We ran HSE06 on r2SCAN+rVV10 geometries on Pca2₁ ZrO2 with 6.25% Y on cation sites, compensated by vacancies on 1.56% of O sites ((001) epitaxial film, +1% biaxial strain, alloy modeled by one Zr30Y2O63 SQS) (remark: not checked against measurements) and found that its calculated bandgap (counting any defect levels) is 4.82 eV.
When the Σ33(118)[1-10] symmetric tilt GB in bcc Mo is calculated with RPBE (remark: not checked against measurements), the work of separation into two free surfaces is 4.20 J m-2.
We ran scalar-relativistic r2SCAN on a two-atom system of uncharged Fe and In in free space (putative electronic ground state) and found that its gap from the lowest to the next electron configuration found with the atoms 2.2 Å apart is 0.35 eV and its gap from the lowest to the next electron configuration found with the atoms 2.4 Å apart is 0.24 eV.
We ran LAK on r2SCAN geometries on an O atom (bonded to 1 Ga and 2 Zn; 3.05 Å from the defect) at interstitial H (charge +1; as a hydroxyl; nearest metals Ga at 2.4 Å, In at 2.7 Å, Ga at 2.8 Å, Zn at 2.9 Å and In at 3.5 Å) in a-InGaZnO4 at a low density of 5.53 g/cm³ (remark: such values missed their lab check; a learned potential made the glass) and found that its NQCC C_Q for ¹⁷O is 5.32 MHz.
We ran RPBE on rescaled r2SCAN geometries on a freestanding 0.85 nm (100) film of titanium mononitride (TiN) [Fm-3m] (number of atomic layers: 4, T: 300 K, transport axis: [011]) (remark: not checked against measurements) and found that its width-normalised Sharvin conductance GSh/W is 13.9 G₀/nm, its G_ballistic/A is 1.26 ×10¹⁵ S/m², its ballistic G/A as a fraction of the bulk value is 1.02 and its relative conductivity σ/σ_bulk (constant-τ approximation, same τ for both) is 0.864.
When an O atom (of a hydroxyl; neighbours Ga at 2.04 Å (which has 5 O), Ga at 2.07 Å (5 O), Zn at 2.13 Å (5 O); H at 0.974 Å; 0.97 Å from the defect) at interstitial H (charge +1; as a hydroxyl; nearest metals Ga at 2.3 Å, Zn at 2.4 Å, Ga at 2.5 Å, Ga at 2.9 Å and In at 3.3 Å) in In-Ga-Zn oxide (amorphous, 2:1:2 metal atomic ratio) is calculated with r2SCAN with a full core hole (remark: such values missed their lab check; a learned potential made the glass; includes a lasting rearrangement of the glass), the change in oxygen K-edge X-ray absorption onset energy from that of the same atom without the defect is 1.87 eV and the O K-edge NEXAFS centroid shift referenced to the same atom without the defect is 1.15 eV.
We ran r2SCAN+rVV10 on the reaction Si-H + HF → Si-F + H2 of one molecule with one Si-H bond in hydrogenated silicon-rich silicon nitride (SRN, a-SiN:H, H atomic fraction 13%) represented by Si52N56H16 (at one 1.48 Å bond picked as typical, with the attacked Si bonded to 1 H, 2 N and 1 Si, and the leaving H to 1 Si, in the product) (remark: the glass is a bond-switching model) and found that its internuclear distance r between the attacked silicon and the fluorine of the attacking molecule is 1.62 Å.
We ran binary-encounter-Bethe (BEB) theory on Hartree-Fock orbitals with an ωB97M-V threshold on gaseous Si(allyl)F3 (name: (allyl)trifluorosilane) (remark: not checked against measurements) and found that its total electron ionization cross section at 100 eV is 11.4 Å², its total electron ionization cross section at 200 eV is 9.74 Å², its total electron ionization cross section at 500 eV is 6.10 Å² and its total electron ionization cross section at 1000 eV is 3.80 Å².
When the etch step (*Si)2(*SiH)SnF + HF(g) + H2O(g) → (*Si)2SnF2 + *SiH2 + H2O(g) (HF breaking the Sn-Si dimer bond, with H2O as the proton's relay; Sn in place of the reacting Si atom) on Si(100)(2×1) with two H atoms per dimer (one on each Si) (cell area 1.18 nm²) is calculated with RPBE//r2SCAN+rVV10 (remark: not checked against measurements), the pre-reaction coadsorption energy of the two molecules (negative values indicate binding) is -0.50 eV, the overall reaction energy (isolated reactants to isolated products) is -0.07 eV, the ΔE (separated reactants → adsorbed products) is -0.10 eV and the desorption energy of the gas-phase product is 0.03 eV.
When arsenic replacing silicon paired with a vacancy on the silicon sublattice in 4H-silicon carbide (4H polytype, charge -1, spin 1, on the quasi-cubic site of Si and the quasi-cubic site of Si, about C1 symmetry, nucleus: Si with 4 C at 1.83 to 1.90 Å, 1.83 Å from the atom with the most spin, the higher in isotropic coupling's size of 2 such) is calculated with DD-PBE0 on HSE06 geometries, the Voronoi spin population of the atom is 0.007 electrons.
We ran RPBE ΔSCF on r2SCAN+rVV10 geometries on a C atom (bonded to 3 H and C) of intact adsorbed acetic acid on (2×2)-O_hcp/Ru(0001) at θ_O = 0.25 (adsorbed at an areal density of 0.99/nm²) (remark: the hole is probably overscreened in this small cell) and found that its C 1s core-level binding energy (CLBE, Fermi-level reference, aligned to one measured peak) is 285.77 eV.
We ran HSE06 on r2SCAN geometries on interstitial nickel (Ni(i)) diffusion in tungsten mononitride (WN) [Pm-3m] (remark: not checked against measurements; a lower path may be missing; a hybrid on so coarse a k-mesh is unreliable in a metal) and found that its 3D migration barrier is 7.23 eV.